Within SevenNet-0 (machine-learned potential), chalcopyrite CdGeAs₂ [I4̄2d, no. 122] is found to have a mean atomic volume of 26.4 Å³/atom.